DFT results

Calculations on CuAuF6 (P2_1/c) with r2SCAN yield an elastic constant C11 of 45.7 GPa, an elastic constant C12 of 29.8 GPa, an elastic constant C13 of -11.7 GPa, an elastic constant C22 of 66.9 GPa, an elastic constant C23 of 2.8 GPa and an elastic constant C33 of 110 GPa.

With r2SCAN, we obtain for Ti3TaFe8 (R3m) an elastic constant C11 of 302 GPa, an elastic constant C12 of 94.1 GPa, an elastic constant C13 of 82.0 GPa, an elastic constant C33 of 310 GPa, an elastic constant C44 of 90.8 GPa and an elastic constant C14 of -17.0 GPa.

With r2SCAN+U, we obtain for Fe2P2O7 (P-1) an elastic constant C24 of 9.3 GPa, an elastic constant C25 of 4.8 GPa, an elastic constant C26 of 29.8 GPa, an elastic constant C34 of 5.9 GPa, an elastic constant C35 of 39.8 GPa and an elastic constant C36 of 11.1 GPa.

Calculations on Ba4YCuW2O12 (P4/mmm) with r2SCAN yield an elastic constant C11 of 218 GPa, an elastic constant C12 of 92.0 GPa, an elastic constant C13 of 85.7 GPa, an elastic constant C33 of 209 GPa, an elastic constant C44 of 59.5 GPa and an elastic constant C66 of 64.1 GPa.